crystal; symmetry; system; theory; remark; result
ordered W0.6Mo0.4; Fmmm, #69; +1.5% uniaxial strain along [001]; r²SCAN; -; "electronic DOS in a window of about ±0.2 eV centered on the Fermi energy 0.481 states/eV per atom; longitudinal stress in uniaxial tension (+) or compression (−) 5.244 GPa"
TiMn2Fe5; I4/mmm, #139; -1.5% biaxial strain in the (001) plane; r²SCAN; doubtful; ε⊥ (normal to the (001) plane) 1.006 %